Simulation summary

TaIr [I41/amd] / DFT-PBEsol / C13: 221.3 GPa / C33: 397.6 GPa / C44: 112.8 GPa / unscreened plasma energy averaged over polarisation directions: 5.309 eV / intraband plasma energy for polarisation parallel to the basal plane: 5.424 eV / c-axis unscreened plasma energy: 5.072 eV
Xe [Pm-3n, no. 223] / HSE06+D3 / atomic volume: 75.3 Å^3/atom
AlGaZnS2O2 [C2, no. 5], -2% isotropic strain within the (001) plane / DFT (LDA) / atomic volume: 15.3 Å^3/atom
Cu3RhHf2 [P4mm, no. 99], under 4 GPa / DFT-PBEsol / theoretical energy band gap: 0.00 eV
Cr8NbTa3 [P-4m2, no. 115] / DFT-r2SCAN / ρ_calc: 10.64 g/cm^3 / average nearest-neighbor distance: 2.574 Å / lattice parameter along the a axis: 4.875 Å / unit-cell parameter c: 6.908 Å / mean interatomic distance between tantalum and its 16 nearest neighbouring atoms: 2.891 Å / mean interatomic distance between niobium and its 16 nearest neighbouring atoms: 2.894 Å
ZrCs2F6 [P-3m1, no. 164] / DFT-r2SCAN / theoretical minimum direct band gap: 7.717 eV
AgCuSc2S4 [I-42m] / SevenNet-l3i5 (machine-learned potential) / lowest zone-center optical phonon frequency (negative if imaginary): 29.99 cm^-1
CuLuGe [P63mc, no. 186] / DFT-HSE06 / C33: 132.8 GPa / C44: 79.66 GPa / ν_H: 0.216 / longitudinal sound velocity v_l (polycrystalline): 4.435 km s⁻¹ / transverse acoustic velocity v_T in polycrystalline form: 2.668 km s⁻¹ / θ_D from elastic constants: 334.8 K
Tl2MgCaI6 [Pm, no. 6] / DFT-HSE06 (remark: doubtful: it includes the strain energy of another functional's geometry) / mixing enthalpy with respect to P21/m CaTlI3 and P21/m MgTlI3: 6.156 meV/atom
AlTi2 [P63/mmc, no. 194] / SCAN+rVV10 / formation energy per atom: -0.34 eV per atom
PdTeO3 [P21/m, no. 11] / DFT (LDA) / directionally averaged hole effective mass (harmonic mean): 1.512 m0
TiCo2In [Fm-3m] / OFR2 / atomic volume: 13.5 Å^3/atom
RaCd2Sb2 [P-3m1], at 6 GPa / DFT-r2SCAN / lowest zone-center optical phonon frequency (negative if imaginary): 44.85 cm^-1
ScTaGa [P4/nmm] / TM / theoretical energy band gap: 0.00 eV
Hf2S [P63/mmc, no. 194], +2.4% isotropic strain within the (10-10) plane / DFT-HSE06 / elastic strain energy: 19.38 meV/atom / avg. in-plane stress (+ = tension): 6.309 GPa
CuRhPt2Al4 [P4mm] / DFT-r2SCAN / ρ_calc: 10.01 g/cm^3 / average nearest-neighbor distance: 2.609 Å / lattice parameter along the a axis: 3.072 Å / unit-cell parameter c: 11.68 Å / mean distance between the copper site and the 8 closest atoms: 2.597 Å